DFT results

a-InGaZnO4 at a low density of 5.53 g/cm³, O atom (neighbours Ga at 1.85 Å (which has 4 O), Zn at 1.93 Å (4 O), In at 2.11 Å (5 O), Zn at 2.41 Å (5 O)), defect-free, quenched sample 2, 1 eV broadening, energy scale calibrated to ZnO's measured peak / r2SCAN with a full core hole (remark: not checked against measurements; a learned potential made the glass) / peak absorption cross section at the oxygen K edge (1st peak out of 3) 0.77 Mb / O K-edge absorption cross section at the 2nd of 3 peaks 0.92 Mb / O K-edge XAS peak height (absolute cross section, 3rd of 3 peaks) 0.89 Mb